[rev-vdW-DF2] trigonal PtSnTiSe6 (space group P312, No. 149): calculated E_gap = 0.0 eV
[r2SCAN] trigonal Ga6SbAs5 (space group P31m, No. 157), neutral copper interstitial, 36-atom simulation cell, with respect to the elemental phases (remark: doubtful): ΔEf = 2.0 eV
[SOGGA] tetragonal AlMo (space group P4/nmm, No. 129), (100) face, film 8.0 angstroms in thickness: surface energy per unit area = 2.9 J/m²
[OFR2] orthorhombic Al3Au2IrZrHf2 (space group Amm2, No. 38), neutral antisite hafnium on the aluminum sublattice (site 2 of 2), 36-atom simulation cell, with respect to the elemental phases (remark: doubtful: it includes the strain energy of another functional's geometry): ΔEf = 1.0 eV
[MS0] tetragonal Ga2PdSc3 (space group P4/mmm, No. 123) (remark: doubtful: it includes the strain energy of another functional's geometry): ΔHf = -0.8 eV/atom
[PET-OMAD-S (machine-learned potential)] CaMgAgGa (space group F-43m), (110) surface, 4.9 Å film: surface energy per unit area = 0.6 J/m²
[LDA] orthorhombic AlCu4Y2Ge3 (space group C222, No. 21), germanium-site antimony (5-fold site), substitution level 1/9: density of electronic states g(E) within roughly 0.4 eV on either side of the Fermi level = 0.316 states/eV per atom
[HSE12s] tetragonal Ga3BaSi (space group I4mm, No. 107), neutral antisite silicon on the gallium sublattice (4-fold site), simulation box of 45 atoms: density of electronic states g(E) within roughly 0.4 eV on either side of the Fermi level = 0.231 states/eV per atom
[r2SCAN+rVV10] rhombohedral CaB2GeO6 (space group R-3, No. 148), germanium-site chromium, substitution level 1/4: substitutional energy = -0.3 eV
[BEEF-vdW] SrBi2HfS5O (space group P1) (remark: doubtful: it includes the strain energy of another functional's geometry): ΔHf = -1.3 eV/atom
[HSE06] tetragonal Au9MnMg2 (space group P4/mmm, No. 123), neutral antisite magnesium on the gold sublattice (site 1 of 4), simulation box of 24 atoms: degree of spin polarisation around EF = -11.56 %, net spin magnetic moment per cell = 9.567 Bohr magnetons, maximum local spin moment = 4.588 Bohr magnetons
[GAM] monoclinic Au3InSbBi (space group P21/m, No. 11), (010) face, film 4.1 angstroms in thickness: density of electronic states g(E) within roughly 0.2 eV on either side of the Fermi level = 0.407 states/eV per atom